Simulation summary

## Si-I, Bi(Si)-Sb(Si) complex, charge 0, atom: Si with 3 Si at 2.33 to 2.35 Å and 1 Sb at 2.52 Å, 2.5 Å from the defect
r²SCAN ΔSCF results
remark: such values missed their lab check; one k-point can split like atoms by about 0.3 eV; the frozen core may make Si's shifts 10 to 20% too large
Si 2p core-level shift relative to the perfect crystal: 0.07 eV
Si 2p BE shift due to initial-state effects, relative to the perfect lattice: 0.24 eV
ΔEB(Si 2p) due to final-state effects (vs. the pristine host): -0.17 eV

## fluorinated α-Al2O3(1-102), with 8.2 terminal F and 8.2 bridging F per nm², band of the Al-F stretch of F bonded to Al (the lower in wavenumber of 2 such; 9 modes per cell), 1.2 nm² cell
rev-vdW-DF2 results
remark: such values missed their lab check in r2SCAN+rVV10
intensity-weighted ⟨ν̃_harm⟩: 852 1/cm

## Al segregant at the coincidence interface between Ir(111) and β-Si3N4(0001), area per solute 1.60 nm², supercell with 25:3 surface cells, rotation angle 30°, in-plane strains in Si3N4 of 3.2% and 3.2%
DFT (r2SCAN) results
remark: not checked against measurements; an idealized interface, with no sites tried inside the Si3N4; may not be fully relaxed
free-surface segregation energy of a substitutional solute in iridium, segregated to the Ir fracture surface (negative if bound): -0.42 eV

## bare bixbyite In2O3(111), top In atom (originally bonded to 5 O) carrying 3 Cl and 2 PMe3 (the surface has 3 H on its O atoms), 1.78 nm² cell
r²SCAN+rVV10 results
remark: a state may be metastable
atomic charge of In from Bader analysis: 1.56 e
net Bader charge of all ligands: -1.45 e
displacement of the In atom toward the vacuum: 2.74 Å
shortest In–surface bond length: 2.21 Å
number of surface atoms still bonded to the In atom: 1

## clean AlN(10-10) surface, surface Al atom (bonded to 3 N, and to O of the adsorbate; 0.1 Å above the adsorbate-free surface's top heavy atom) beside reacted MeOH (split into CH3O (on Al) and H (on N)), at a coverage of 1.08/nm²
r²SCAN ΔSCF on r²SCAN+rVV10 geometries results
remark: its lab check passed, but had no case like this; its calibration, in a metal, may not carry over; other products may be lower
BE(Al 2p3/2) relative to E_vac of the surface prior to adsorption (single-line experimental calibration): 77.84 eV

## NbCl5 on beta-Si3N4 (0001) having 6.0 NH2/nm² plus 6.0 NH/nm², associative (non-dissociative) adsorption at 0.67 nm⁻²
r²SCAN+rVV10 results
remark: not checked against measurements
energy of adsorption, negative when adsorption is favorable: -1.45 eV

## orthorhombic antipolar ZrO2 (space group No. 61, Pbca) containing aluminum on 6.25% of its cation sites and charge-balancing oxygen vacancies on 1.56% of its O sites, epitaxially strained to the (001) plane of the polar phase at +1% biaxial strain, in its own lowest-energy orientation, single Zr30Al2O63 SQS
r²SCAN+rVV10 results
effective coordination number of Al: 4.8
mean bond length around Al: 1.912 Å
effective coordination number of Zr: 6.7
mean bond length around Zr: 2.150 Å
effective coordination number of O: 3.3
mean bond length around O: 2.130 Å

## Ru(0001) (clean surface), reaction Ru(dmpd)2 → C14H21Ru* + H* (by C-H scission; Ru(dmpd)2 = bis(2,4-dimethylpentadienyl)ruthenium) at a full inhibitor layer of butanethiol (bound by BuSH → C4H9S* + ½ H2; 5.7 per nm²), less one molecule per cell,, in-plane cell area 1.57 nm², pressure of the gas 10 Pa
transition-state theory on r²SCAN+rVV10 results
remark: not checked against measurements; a product has no bond to the surface, and might desorb; an unconfirmed saddle; with estimated vibrations
log10 of the net rate per site in s⁻¹ at 150 °C, ignoring competing reactions: -30.0
log10 of the net rate per site in s⁻¹ at 250 °C, ignoring competing reactions: -24.8
log10 of the net rate per site in s⁻¹ at 350 °C, ignoring competing reactions: -21.2

## the reaction Al(N(CH3)2)F2* → Al(N(CH3)2)F* + F* on Al-terminated Al3Ta(110)
rev-vdW-DF2 results
Al–F distance in the transition state, breaking bond: 2.61 Å
magnitude of the imaginary vibrational wavenumber at the saddle point, slab kept rigid: 113 1/cm
ZPE correction to the forward barrier: -0.03 eV

## 4H-SiC [P63mc], P(C)-F(i) complex, 4H polytype, 0 charge state, C site with 4 Si neighbors at 1.88–1.90 Å
DFT (r2SCAN) results
q_Bader(C) for one atom 3.4 Å from the defect center: -2.69 e
mean Bader charge on 2 C atoms at 3.9 Å from the defect centre: -2.73 e
q_Bader(Si) for one atom 4.3 Å from the defect center: 2.76 e
q_Bader(Si) for one atom 4.4 Å from the defect center: 2.76 e
q_Bader(C) for one atom 4.5 Å from the defect center: -2.73 e
q_Bader(Si) for one atom 4.7 Å from the defect center: 2.75 e

## hydroxylated α-cristobalite SiO2(101) with 4.9 single silanols per nm², reaction O-SiHCl2* + H2O + H2O → O-SiHCl(OH)* + HCl + H2O (co-reactant's ligand exchange; following O-H* + SiHCl3 → O-SiHCl2* + HCl; the grafted Si is bonded to one O of the surface), 1.63 nm² surface cell
r²SCAN+rVV10 results
remark: not checked against measurements
coadsorption energy of the two molecules prior to reaction (negative when bound): -1.37 eV
reaction energy from separated reactants to separated products: -0.37 eV
ΔE_rxn from the separated reactants to the separated products, at the most favourable site found: -0.42 eV
energy of the adsorbed products relative to the separated reactants, before desorption: -1.23 eV
energy change on desorption of both gaseous reaction products: 0.87 eV

## free pair of neutral magnesium and phosphorus atoms, spin-polarized (unrestricted), lowest state found
scalar-relativistic r²SCAN results
Nα − Nβ at R = 0.5 Å: 1
Nα − Nβ at R = 0.6 Å: 1
Nα − Nβ at R = 0.7 Å: 1
Nα − Nβ at R = 0.8 Å: 1
Nα − Nβ at R = 0.9 Å: 1
Nα − Nβ at R = 1 Å: 1

## reaction of adsorbed IrCl(CO)3 with adsorbed AlH2 to form adsorbed Ir(CO)3 and AlH2Cl on Ir(111)
harmonic transition-state theory on r²SCAN+rVV10//rev-vdW-DF2 results
remark: the same calculation in rev-vdW-DF2 missed its lab check on barriers; a bond is so stretched that an adsorbate may be little more than its pieces
log10 of the site-normalized forward rate constant in s⁻¹ at unit coverages, 200 °C: 8.4
log10 of the site-normalized forward rate constant in s⁻¹ at unit coverages, 300 °C: 9.1
log10 of the site-normalized forward rate constant in s⁻¹ at unit coverages, 400 °C: 9.6
common logarithm of the rate constant of the back reaction in s⁻¹ per site, at 300 °C and unit coverages: -2.7

## the gas-phase dissociative electron attachment e⁻ + GaCl2(NMe3) → GaCl2⁻ + NMe3
PBE0-D3(BJ)//ωB97X-D3(BJ) results
remark: not checked against measurements
thermochemical reaction threshold ΔE(0 K): -1.79 eV

## aqueous conversion of [Ce(SO4)2(H2O)6]⁻ (tricapped trigonal prismatic, doublet, ligand bound by 3 sulfuryl O) to [Ce(SO4)2(H2O)5]⁻ (capped square antiprismatic, doublet, ligand bound by 4 sulfuryl O), balanced by liquid water; ligand, in any protonation state: sulfate
LC-ωPBE-D3(BJ)/SMD//B3LYP-D4 with no outer waters results
remark: not checked against measurements
ΔG° at 25 °C: -9.1 kJ/mol

## the reaction MoCp(CO)* → Mo(Cp)* + CO* on Mo(111)
rev-vdW-DF2 results
remark: this method puts whole depositions too far uphill
reaction energy E_rxn, non-interacting separate adsorbates: -0.56 eV

## a free-standing (101) film of 12 cation layers cut from monoclinic (P21/c) HfO2, bare
r²SCAN+rVV10 results
remark: not checked against measurements
layer-resolved ECoN averaged over both slab faces, cation layer 1 from the surface: 4.8
layer-resolved ECoN averaged over both slab faces, cation layer 2 from the surface: 5.9
layer-resolved ECoN averaged over both slab faces, cation layer 3 from the surface: 6.7
layer-resolved ECoN averaged over both slab faces, cation layer 4 from the surface: 6.7
layer-resolved ECoN averaged over both slab faces, cation layer 5 from the surface: 6.7
layer-resolved ECoN averaged over both slab faces, cation layer 6 from the surface: 6.7

## SiH4 adsorbed on bare Re(0001), coverage 0.95 per nm², intact
r²SCAN+rVV10 results
remark: partly dissociated, with a bond stretched by over 18%
shortest adsorbate–surface Si–Re distance: 2.46 Å
shortest adsorbate–surface H–Re distance: 1.78 Å
maximum change in Si–H bond length upon adsorption: 0.272 Å

## Ta [Im-3m], step along [1-10] on the (110) surface, unreconstructed, monatomic step, from vicinal (3 3 -2), terrace width 4.9 Å
LDA on rescaled PBEsol geometries results
remark: such dipoles came out smaller than the few measured ones
step-induced dipole moment μ per edge repeat (μ > 0 lowers the work function): 0.500 D

## SiCl3/Mo3Si(110) (Si-terminated)
r²SCAN+rVV10//rev-vdW-DF2 results
remark: the same calculation in rev-vdW-DF2 missed its lab check
ΔE_form with HCl, SiH4 and H2 gases as the energy reference: -3.75 eV

## the reaction NH3* + O* → NH2* + OH* on Si-terminated IrSi(011) (axes b < a < c)
optB88-vdW//rev-vdW-DF2 results
remark: not checked against measurements
reaction energy E_rxn, non-interacting separate adsorbates: -1.12 eV

## GaAs [F-43m], Ga vacancy at the Ga core of the 30° Shockley partial, Burgers vector 1/6⟨112⟩, line along ⟨110⟩, glide plane (111), core structure: glide set, with its core atoms paired along the line, one defect per 16.0 Å of line
DFT (r2SCAN) results
remark: this method missed its lab check in Si; includes the potential of a charged line, which depends on the cell
dislocation binding energy for a Fermi level 0.18 eV above the valence band maximum, positive if attractive: 2.21 eV
dislocation binding energy for a Fermi level 0.88 eV above the valence band maximum, positive if attractive: 0.86 eV

## surface dissociation step CHNH* + * → HCN* + H* on Al/Rh-terminated RhAl(110)
optB88-vdW//rev-vdW-DF2 results
remark: not checked against measurements
reaction energy E_rxn, non-interacting separate adsorbates: 0.18 eV

## melt-quenched amorphous InGaZnO4 (quench rate 270 K/ps), O atom (bonded to 1 Ga and 2 Zn; 2.83 Å from the defect) at interstitial H (charge -1; as H on metal; nearest metals In at 1.7 Å, Zn at 3.0 Å, Ga at 3.2 Å, Zn at 3.4 Å and Zn at 3.5 Å)
DFT (r2SCAN) results
remark: not checked against measurements; a learned potential made the glass; usually not the lowest form at this charge; without the cell's charged background, about 0.2 eV higher per unit of positive charge; with the core hole its sign may differ
O 1s binding energy shift in the initial-state approximation, relative to the O mean in the pristine film: 0.12 eV
O 1s binding energy shift in the initial-state approximation, relative to the same atom without the defect: -0.17 eV